Computed values

orthorhombic SrGe$_2$O$_5$ in Cmce | HSE06 | volume 11 Å³ per atom
orthorhombic TlS (thallium monosulfide) in Immm | r2SCAN+rVV10 | density 6.48 g/cm³ | energy above competing phases 97 meV/atom | cohesive energy 2.95 eV/atom; vs measured: TlS (tetragonal, I4/mcm): density = 7.61 g/cm³